compound & space group & case & functional & mean electron effective mass [electron masses] \\
\hline
ordered In0.5Al0.5Se & Cm & -2% uniaxial strain along [100] & GLLB-SC & 0.28 \\